Calculated properties

Within hybrid DFT (HSE06), Sc5AsTe4 (Immm, no. 71) is found to have a DOS near E_F (about ±0.2 eV) of 0.563 states/eV per atom.

Sc4RuPd2Zn (R-3m, no. 166) was studied in DFT (PBEsol), where its DOS near E_F (about ±0.2 eV) equals 0.558 states/eV per atom, its shear modulus (VRH average) equals 48.09 GPa, its Young's modulus E in the Hill approximation equals 127.0 GPa, its elastic stiffness constant C11 equals 183.6 GPa, its elastic stiffness constant C12 equals 91.72 GPa and its elastic stiffness constant C13 equals 80.70 GPa.